Computed values

Ti3V3Pt2 (R32, No. 155)
functional: rev-vdW-DF2
density of states within about 0.4 eV of the Fermi level: 0.913 states/eV per atom
energy of mixing from Ti3Pt and V3Pt in the Pm-3n structure: -23.91 meV/atom

SrRhCoSi2 (I-4m2, No. 119), Ge-on-Si substitution, on 1 of 10 sublattice sites
functional: HSE06
density of states within about 0.4 eV of the Fermi level: 0.236 states/eV per atom